formula & system & theory & remark & result \\
\hline
pristine TiN(100) & reaction [CHO2]* + Mo(CO)6 → [CHO2]Mo(CO)5* + CO at a full inhibitor layer of HCOOH (bound by HCOOH → CHO2* + ½ H2; 5.6 per nm²), less one molecule per cell,, 1.78 nm² supercell, gas pressure 10 Pa & transition-state theory on rev-vdW-DF2//r2SCAN+rVV10 & not checked against measurements; from a constrained structure, not a true saddle; its electronic state is in doubt; with estimated vibrations & Arrhenius activation energy of the surface reaction starting from the adsorbed state at 250 °C 1.69 eV; log10 k$_{fwd}$ (k$_{fwd}$ in s⁻¹, adsorbed reactant) at 250 °C -3.2 \\
amorphous HfO2 with 6.7 OH per nm² & reaction C6H4N3* + H* → benzotriazole at a full inhibitor layer of benzotriazole (bound by benzotriazole + OH* → C6H4N3* + H2O; 4.2 per nm²), 1.19 nm² cell & optB88-vdW//r2SCAN+rVV10 & r2SCAN+rVV10 missed its lab check on layers' densities and losses; one patch of a glass that a learned potential made & activation barrier 0.36 eV; ΔE$_{rxn}$ (adsorbed products) 0.07 eV; reaction energy including product desorption 1.45 eV; E$_{des}$ of the gaseous product 1.38 eV \\